Computed values

Crystal & Space group & Functional & Average interband dielectric loss factor ε″ over the 800–2500 nm band \\
\hline
La$_2$Zn$_4$GeSi$_3$ & P$\bar{4}$m2 & DFT (r2SCAN) & 34 \\